Simulation summary

compound; space group; case; theory; remark; surface energy σ [J/m^2]
FeMn5(100); Cmmm, orthorhombic; 10.5 Å film; DFT (PBEsol); doubtful: the cells may be in different spin or electronic states, so their differences needn't come from the stated change; 3.5